## slab of Ge(100)-(2×1) with one OH and one H bonded to every dimer, OH lining one side of the row and H the other, etch step (*Ge)2(*GeH)Ge(OH) + HF(g) + H2O(g) → (*Ge)(*GeH)GeF(OH) + *GeH + H2O(g) (HF breaking the Ge-Ge back bond, with H2O as the proton's relay), at the Ge coordinated before reaction to one O (1.80 Å) and three Ge (2.44, 2.45, 2.52 Å), the 2.44 Å bond breaking, 1.28 nm² cell
r²SCAN+rVV10 results
product Ge-F bond length (new bond): 1.78 angstrom
product Ge-H bond length (new bond): 1.53 angstrom